Calculated properties

Calculations on Cu3Sn [P63/mmc] with r²SCAN yield a plasma frequency of 7.13 eV, a root-mean-square Fermi velocity of 10.6 ×10⁵ m/s, a resistivity–mean free path product (ρλ) of 10.4 ×10⁻¹⁶ Ω m², a minimum plasma energy ħω_p of 7.08 eV, a largest principal plasma frequency of 7.24 eV and a product of resistivity and electron mean free path along the most favourable axis of 9.83 ×10⁻¹⁶ Ω m².
Calculations on TiAgIn2 [P4/mmm] with r²SCAN yield a plasma frequency of 3.24 eV, a root-mean-square Fermi velocity of 4.24 ×10⁵ m/s, a resistivity–mean free path product (ρλ) of 21.6 ×10⁻¹⁶ Ω m², a minimum plasma energy ħω_p of 3.14 eV, a largest principal plasma frequency of 3.29 eV and a product of resistivity and electron mean free path along the most favourable axis of 21.0 ×10⁻¹⁶ Ω m².
With r²SCAN, we obtain for Y12Ni6Ga [Im-3] a plasma frequency of 1.56 eV, a root-mean-square Fermi velocity of 1.56 ×10⁵ m/s, a resistivity–mean free path product (ρλ) of 34.8 ×10⁻¹⁶ Ω m² and a spin polarization of the current of -11 %.
With r2SCAN+rVV10, we obtain for Ca6IrSb2 [P-62m] a plasma frequency of 1.35 eV, a root-mean-square Fermi velocity of 2.12 ×10⁵ m/s, a resistivity–mean free path product (ρλ) of 64.0 ×10⁻¹⁶ Ω m², a minimum plasma energy ħω_p of 0.92 eV, a largest principal plasma frequency of 1.94 eV and a product of resistivity and electron mean free path along the most favourable axis of 36.0 ×10⁻¹⁶ Ω m².
Calculations on Ag5Au2Zn [Pbam] with r²SCAN yield a plasma frequency of 7.57 eV, a root-mean-square Fermi velocity of 11.9 ×10⁵ m/s, a resistivity–mean free path product (ρλ) of 10.7 ×10⁻¹⁶ Ω m², a minimum plasma energy ħω_p of 7.20 eV, a largest principal plasma frequency of 8.12 eV and a product of resistivity and electron mean free path along the most favourable axis of 9.46 ×10⁻¹⁶ Ω m².
With r²SCAN, we obtain for Ni7Cu [Fm-3m] a plasma frequency of 6.57 eV, a root-mean-square Fermi velocity of 3.98 ×10⁵ m/s, a resistivity–mean free path product (ρλ) of 5.80 ×10⁻¹⁶ Ω m² and a spin polarization of the current of 39 %.
With r2SCAN+rVV10, we obtain for Y6As2TeSe3 [C2/m] a plasma frequency of 3.46 eV, a root-mean-square Fermi velocity of 5.71 ×10⁵ m/s, a resistivity–mean free path product (ρλ) of 24.8 ×10⁻¹⁶ Ω m², a minimum plasma energy ħω_p of 2.92 eV, a largest principal plasma frequency of 4.06 eV and a product of resistivity and electron mean free path along the most favourable axis of 18.9 ×10⁻¹⁶ Ω m².
Calculations on YZrCu4 [Pmmm] with r²SCAN yield a plasma frequency of 4.57 eV, a root-mean-square Fermi velocity of 4.52 ×10⁵ m/s, a resistivity–mean free path product (ρλ) of 11.5 ×10⁻¹⁶ Ω m², a minimum plasma energy ħω_p of 4.43 eV, a largest principal plasma frequency of 4.71 eV and a product of resistivity and electron mean free path along the most favourable axis of 11.2 ×10⁻¹⁶ Ω m².
With r²SCAN, we obtain for SrPdGa4 [Pmma] a plasma frequency of 4.60 eV, a root-mean-square Fermi velocity of 7.80 ×10⁵ m/s, a resistivity–mean free path product (ρλ) of 19.0 ×10⁻¹⁶ Ω m², a minimum plasma energy ħω_p of 4.24 eV, a largest principal plasma frequency of 4.83 eV and a product of resistivity and electron mean free path along the most favourable axis of 17.8 ×10⁻¹⁶ Ω m².
With r²SCAN, we obtain for VMo2Ir3 [Pmmm] a plasma frequency of 6.68 eV, a root-mean-square Fermi velocity of 6.03 ×10⁵ m/s, a resistivity–mean free path product (ρλ) of 7.21 ×10⁻¹⁶ Ω m², a minimum plasma energy ħω_p of 6.59 eV, a largest principal plasma frequency of 6.79 eV and a product of resistivity and electron mean free path along the most favourable axis of 6.40 ×10⁻¹⁶ Ω m².
Calculations on Ni8Si2P [C2/m] with r²SCAN yield a plasma frequency of 3.79 eV, a root-mean-square Fermi velocity of 4.00 ×10⁵ m/s, a resistivity–mean free path product (ρλ) of 14.4 ×10⁻¹⁶ Ω m², a minimum plasma energy ħω_p of 2.46 eV, a largest principal plasma frequency of 5.07 eV and a product of resistivity and electron mean free path along the most favourable axis of 8.62 ×10⁻¹⁶ Ω m².
Calculations on CaHf2Pd9 [P4/mmm] with r²SCAN yield a plasma frequency of 3.50 eV, a root-mean-square Fermi velocity of 5.74 ×10⁵ m/s, a resistivity–mean free path product (ρλ) of 24.7 ×10⁻¹⁶ Ω m², a minimum plasma energy ħω_p of 3.47 eV, a largest principal plasma frequency of 3.51 eV and a product of resistivity and electron mean free path along the most favourable axis of 23.1 ×10⁻¹⁶ Ω m².
With r²SCAN, we obtain for Li3Cu4F12 [Im-3] a plasma frequency of 2.01 eV, a root-mean-square Fermi velocity of 2.57 ×10⁵ m/s, a resistivity–mean free path product (ρλ) of 32.4 ×10⁻¹⁶ Ω m² and a spin polarization of the current of -100 %.
With r²SCAN, we obtain for Ce3Ir2Cu2Si4 [Immm] a plasma frequency of 1.37 eV, a root-mean-square Fermi velocity of 1.37 ×10⁵ m/s, a resistivity–mean free path product (ρλ) of 40.7 ×10⁻¹⁶ Ω m², a minimum plasma energy ħω_p of 1.03 eV, a largest principal plasma frequency of 1.54 eV and a product of resistivity and electron mean free path along the most favourable axis of 33.7 ×10⁻¹⁶ Ω m².
With r2SCAN+rVV10, we obtain for RuSe [P4/nmm] a plasma frequency of 3.46 eV, a root-mean-square Fermi velocity of 4.89 ×10⁵ m/s, a resistivity–mean free path product (ρλ) of 21.2 ×10⁻¹⁶ Ω m², a minimum plasma energy ħω_p of 1.38 eV, a largest principal plasma frequency of 4.12 eV and a product of resistivity and electron mean free path along the most favourable axis of 14.9 ×10⁻¹⁶ Ω m².
With r²SCAN, we obtain for CuTiS3 [Pnma] a plasma frequency of 2.33 eV, a root-mean-square Fermi velocity of 2.74 ×10⁵ m/s, a resistivity–mean free path product (ρλ) of 25.8 ×10⁻¹⁶ Ω m², a minimum plasma energy ħω_p of 1.43 eV, a largest principal plasma frequency of 3.46 eV and a product of resistivity and electron mean free path along the most favourable axis of 12.1 ×10⁻¹⁶ Ω m².